DFT results

crystal, space group, system, method, formation energy [eV per atom], experimental value
Fe3C-type Pd3Si, -, -, revTPSS, -0.65, formation enthalpy -0.655 eV/atom (298 K)
CaAg2VO4, P-1, -, r2SCAN+U, -2.03, -
Ga2SiN3, P2_1/c, -, r2SCAN meta-GGA, -0.74, -
Mo4Si, R-3m, -, r2SCAN meta-GGA, -0.15, -
SeO2, P21/m, no spin, r2SCAN+rVV10, -0.69, SeO2 (P42/mbc): formation enthalpy -53.9 kcal/mol (298 K)
NbVS3, P6_322, -, r2SCAN+rVV10, -1.34, -
BiCu3O4, P2/m, -, r2SCAN+rVV10, -0.81, -
LiZn2InTe4, I-4, -, HSE06 hybrid DFT, -0.69, -
colusite Cu13CrGe3S16, -, -, r2SCAN meta-GGA, -0.45, -
Ca2Cu3Mn3Ti2Tc6O24, R-3, -, r2SCAN+U, -2.08, -
ZrW, R-3m, -, r2SCAN meta-GGA, -0.07, -
Nb3CrMn2C, Fd-3m, -, r2SCAN meta-GGA, -0.23, -
BaIr(PO4)2, C2/m, -, r2SCAN+rVV10, -2.29, -
SrSnNbN3, P2_1/c, -, r2SCAN meta-GGA, -0.89, -
Ga3Ge2, P2221, -, r2SCAN meta-GGA, 0.05, -
Co2ZnSi, P-6m2, -, r2SCAN meta-GGA, -0.11, -
KBC2O6, I-42d, -, HSE06 hybrid DFT, -1.79, -
CrSnF7, C222_1, -, r2SCAN+U+rVV10, -2.80, -
BeGeW2Te6, P312, -, r2SCAN+rVV10, -0.12, -
PbBr2 (plumbous bromide), Fm-3m, -, r2SCAN meta-GGA, -1.03, "PbBr2 (orthorhombic, Pnma): formation enthalpy -278.7 kJ/mol (298 K)"
PmScSiO5, P-1, -, r2SCAN meta-GGA, -3.48, -
Ru2P2Se, P2_1, -, r2SCAN+rVV10, -0.61, -
antifluorite Rb2O, Fm-3m, -, r2SCAN meta-GGA, -1.06, formation enthalpy -78.9 kcal/mol (marked doubtful in source)
SrRhAs, P2_13, no spin, r2SCAN+rVV10, -0.99, -